Q: What does PET-OMat-S (machine-learned potential) give for AgAuIn3Ni (#139)?
A: The frequency of the highest optical mode at Γ in the computed cell is 182.3 cm^-1.